Compound	Space group	Theory	Result
K2ScGaBr6	R-3	r2SCAN+rVV10	electron effective mass 1.90 mₑ
EuMo6S8	P-1	r²SCAN	computed band gap 0.00 eV